DFT results

Task: estimate the r2SCAN result for the (11-20) surface of V2Mn3CoSi2 [R3m] (3.9 Å film) (remark: doubtful).
Answer: nearest-neighbor distance averaged over all atoms 2.372 angstrom, extent of the slab's atomic coordinates along the surface normal 2.296 angstrom and smallest interatomic separation 2.299 angstrom

Task: estimate the r²SCAN+SOC result for a neutral V_In center in tetragonal yttrium indium aluminum nitride YInAl2N4 [I-4, no. 82] (40-atom simulation cell).
Answer: M_tot per cell 3 μB, largest local magnetic moment (spin contribution) 0.430 μB and largest orbital moment magnitude on any atom 0.000 μB

Task: estimate the PBEsol result for a neutral Vac_W center in orthorhombic Nb-V-W compound NbVW [Imma, no. 74] (36-atom simulation cell).
Answer: electronic density of states near the Fermi level (within about 0.4 eV) 0.782 states/eV per atom

Task: estimate the PET-OMat-S (machine-learned potential) result for a neutral In_Ti center in tetragonal Ti-Ir-In compound Ti2Ir2In [P4/mbm, no. 127] (30 atoms per supercell, pure elements as reference).
Answer: energy of formation 1.6 eV

Q: What does r2SCAN give for a Bi_Sn center (site 1 of 2) in rhombohedral sodium lithium tin bromide NaLiSn2Br6 [R3, no. 146] (1 out of 6)?
A: The lattice parameter a is 7.409 angstrom, the c-axis length is 20.21 angstrom, the average distance from the dopant site to its 6 nearest neighbors is 3.073 angstrom and the ΔV_atom/V_atom is -1.354 %.

Task: estimate the HSE06 result for a neutral V_Hf center in tetragonal hafnium silicate [I4_1/amd, no. 141] (36-atom simulation cell) (remark: doubtful: a hybrid seldom loses a moment, so this one has probably kept a false state from its start).
Answer: calculated widest DOS gap near the Fermi level EF 4.130 eV, calculated E_gap (HOMO-LUMO) 1.113 eV, M_tot per cell 0.000 μB and largest local magnetic moment (spin contribution) 0.432 μB
In experiments on undoped HfSiO4 (amorphous), the band gap is 6.0 eV.

Q: What does HSE06 give for a (010)-oriented slab of barium tin chloride Ba3SnCl2 (≈10-Å-thick layer with the outermost Ba substituted by Ca, indices in the ordered crystal's lattice basis)?
A: The calculated energy gap is 0.5 eV.

Q: What does HSE06 give for a (11-20)-oriented surface of rhombohedral BeCd4SSe4 [R3m, no. 160] (4.1 Å thick film)?
A: The ionization energy is 6.5 eV.